ThCr2Si2-type YIr₂Si₂, r2SCAN structure; PBEsol; ballistic conductance per area (across the (001) plane): 0.560 ×10¹⁵ S/m²; ballistic conductance per area (across the (100) plane): 0.399 ×10¹⁵ S/m²; ballistic conductance per area (across the (110) plane): 0.382 ×10¹⁵ S/m²; ballistic conductance per area (across the (101) plane): 0.428 ×10¹⁵ S/m²; ballistic conductance per area (across the (111) plane): 0.409 ×10¹⁵ S/m²